Computed values

WC run on Ag2CsNaSe2 (P-3m1) finished: ΔH_f = -0.70 eV atom⁻¹
BEEF-vdW run on Ga5YZn (P4/mmm) finished: ΔH_f = -0.25 eV atom⁻¹